First-principles data

r2SCAN ΔSCF on r2SCAN+rVV10 geometries run on silicon (100) surface (2×1) whose dimers each carry one hydrogen atom and one OH group, with all the groups on the same side of the row, O atom (bonded to 2 Si of the surface) of reacted SOCl2 (split into Cl2S (with no bond to the surface) and O (on Si)), surface concentration Γ = 0.85 nm⁻² (remark: its lab check passed, but had no case like this; the surface is metastable, as it has a lower form; other products may be lower) finished: core-level O 1s binding energy (from the vacuum level of the adsorbate-free surface, calibrated to one measured line) = 535.70 eV
PBE0-D3(BJ) on r2SCAN+rVV10 geometries run on amorphous phase of La2Si2O7, reaction La-O + HCl → La-Cl + H-O of one molecule with one La-O bond, one representative site: d(La–O) = 2.64 Å, attacked La neighbors 8 O, leaving O neighbors 1 Si + 3 La, ∠La–O–X = 94°, 98°, 113° from this bond (remark: a learned potential made the glass; the molecule falls apart with no barrier; the attacked bond doesn't fully break) finished: calculated gap of the cell at Γ (in the product) = 6.97 eV
HISS run on monoclinic hafnium oxide, Ta at the Hf position complexed with Ba at the Hf position, μ_tot(q = +1) = 0 μB, μ_tot(q = 0) = 1 μB (remark: one charge is never the lowest (negative U)) finished: mass-weighted displacement ΔQ between the charge states (+1/0) = 4.52 amu^½ Å, largest displacement of an atom between the charge states (+1/0) = 0.43 Å
PBEsol ΔSCF on r2SCAN+rVV10 geometries run on α-cristobalite SiO2(101) with 4.9 single silanols per nm², Si atom (in C3H9ClSbSeSi; bonded to 3 C and Se) of the adsorbed product of the step O-SbCl2* + Se(SiMe3)2 → O-SbCl(Se(SiMe3))* + SiMe3Cl (earlier: SbCl3 binds at O-H and loses Cl as HCl), coverage 0.61 per nm² (remark: not checked against measurements; the product may have lower forms; less sure, as electrons probably drifted into a level that the hole pulls down) finished: core-level Si 2p3/2 binding-energy shift (relative to Si bonded to 3 C and Se in gaseous Se(SiMe3)2) = -0.10 eV
optB88-vdW//rev-vdW-DF2 run on CuI adsorbed on Al/Cu-terminated θ-CuAl2(101) (remark: the same calculation in rev-vdW-DF2 missed its lab check) finished: adsorption energy (negative if bound) = -3.23 eV, formation energy (against Cu(s), HI(g) and H2(g)) = -1.65 eV
r2SCAN run on RuAl in Pm-3m, Y migration by the vacancy mechanism, on Al's site, paired with a vacancy of Al (remark: not checked against measurements; a structure wasn't relaxed in its final electronic state; an upper bound; activation energies built on it missed their lab check) finished: migration barrier (in all three dimensions) = 3.67 eV, top of the highest hop in which the guest moves (above the lowest guest-vacancy pair) = 2.61 eV
r2SCAN run on a-In-Zn-O (cation ratio In:Zn = 1:1), O atom (bonded to 4 In; 3.51 Å from the defect) at an O vacancy with one H 4.1 Å away (charge -1; as H on metal; the missing O was bonded to 2 In and 2 Zn; the metals nearest to the vacant site are Zn at 1.6 Å, In at 1.8 Å, In at 2.5 Å, In at 3.1 Å and Zn at 3.3 Å) (remark: not checked against measurements; a learned potential made the glass; metals trap two of the electrons, and in HSE06 such forms are almost never as stable as charge +1; without the cell's charged background, about 0.2 eV higher per unit of positive charge; with the core hole its sign may differ) finished: initial-state O 1s binding-energy shift (relative to its element's mean in the defect-free film) = -0.24 eV, initial-state O 1s binding-energy shift (relative to the same atom without the defect) = -0.06 eV
rev-vdW-DF2 on r2SCAN+rVV10 geometries run on amorphous phase of GeS2, reaction S-S + HCl → S-Cl + H-S of one molecule with one S-S bond, selected S–S bond, r = 2.05 Å, low TS energy, attacked S bound to 1 S and 1 Ge, leaving S bound to 1 S and 1 Ge at 100° to the bond (remark: not checked against measurements; a learned potential made the glass) finished: energy of the molecule beside the bond before it reacts (relative to the free gas and the empty glass) = -0.14 eV
PBEsol ΔSCF on r2SCAN+rVV10 geometries run on clean (0001) surface of ruthenium, C atom (bonded to 3 H and C; one of 4 alike) of intact adsorbed Hf(OEt)4, surface concentration Γ = 0.63 nm⁻² (remark: not checked against measurements) finished: core-level C 1s binding-energy shift (relative to C bonded to 3 H and C in gaseous Hf(OEt)4, after adding the adsorbate-free surface's work function) = -0.93 eV
r2SCAN run on cubic Y2O3 in Ia-3, Bi on Y's site, on the Y site with 6 O neighbours at a mean 2.28 Å, net spin 0 μB at charge +2 and 1 μB at charge +1 (remark: one charge is never the lowest (negative U); such values missed their lab check) finished: emission width at 0 K (electron capture at charge +2) = 0.66 eV
rev-vdW-DF2 run on (001) face of bare monoclinic ZrO2, ordered monolayer of the thiol C18H38S (R-SH → RS* + H*, R = octadecyl, H* on a surface anion), surface density 3.73 molecules per nm², 1 in each cell (remark: this kind of calculation missed its lab check; such changes were mostly too negative; the surface may rebuild to a lower form) finished: change in work function on coating (the step in the vacuum level, with no band bending) = -1.08 eV
ωB97M-V//PBE0-D3(BJ) run on gas-phase reaction In(acac)3 + HF → InF(acac)2 + Hacac, acac: acetylacetonato (remark: not checked against measurements) finished: Gibbs energy of reaction at 298 K and 1 bar = 21 kJ/mol, Gibbs energy of reaction at 500 K and 1 bar = 7 kJ/mol, Gibbs energy of reaction at 700 K and 1 bar = -5 kJ/mol
r2SCAN run on Cu in Fm-3m, ordered alloy with Au on 1 of 16 Cu sites, neutral Cu15Au cell of symmetry Im-3m, in tension along [110], other stresses relaxed finished: transverse strain (along [001], at 1% tensile strain) = -0.8 %, transverse strain (along [001], at 2.5% tensile strain) = -2.1 %, transverse strain (along [001], at 5% tensile strain) = -4.3 %, transverse strain (along [001], at 6.2% tensile strain) = -5.6 %, transverse strain (along [001], at 7.5% tensile strain) = -6.9 %, transverse strain (along [001], at 8.8% tensile strain) = -8.3 %
LAK ΔSCF on r2SCAN geometries run on a-Ga-Zn-O (cation ratio Ga:Zn = 1:2), nearest metal to an H on metal at an O vacancy holding two H (charge 0) (remark: not checked against measurements; a learned potential made the glass; some sites include a lasting rearrangement of the glass) finished: core-level Zn 2p binding-energy shift (relative to its element's mean in the defect-free film, highest of 7 sites where that is Zn) = 0.67 eV, scatter (1σ) of the core-level Zn 2p binding-energy shift (over 7 sites where that is Zn) = 0.42 eV
r2SCAN run on nickel at the coincidence-lattice interface of molybdenum (110) with the nitrogen-terminated (0001) face of WC-type TaN, solute on the most compressed Mo site, one per 1.05 nm², 15:14 cell match, 0.4° rotation, TaN strain 1.4% and -0.7% (remark: not checked against measurements; an idealized interface, with no sites tried inside the TaN) finished: segregation energy from a substitutional site in bulk Mo (negative if bound) = 0.41 eV
HISS run on interstitial O near the interface of SiO2 on Si0.75Ge0.25(110) strained to Si, 1.8 Å into the Si0.75Ge0.25 from interface 1, bonded to 2 Si at charge 0, bonded to 2 Si at charge -2 (remark: one site in one model; shallow levels aren't counted) finished: stable charge across the gap of Si0.75Ge0.25 = 0.00 e